Simulation summary

compound	space group	case	functional	remark	result
Al2 Ga2 N1 P3	R3m	-	DFT (PBEsol)	-	lattice constant a 3.703 Å; lattice constant c 36.50 Å; density 3.452 g/cm³; mean distance to the nearest neighbour 2.207 Å; shortest distance from Ga to its first shell of neighbours 1.950 Å; longest distance from Ga to its first shell of neighbours 2.347 Å
IrCo2	P-3m1	+2.4% uniaxial strain along [0001], other dimensions held	DFT (PBE)	not the ground state	net moment 1.2 μB per atom